Computed values

When Hf2PtAs [P21/m] is calculated with r2SCAN, the ε2 at 3 eV excluding the intraband (Drude) term is 15 and the ε2 at 5 eV excluding the intraband (Drude) term is 11.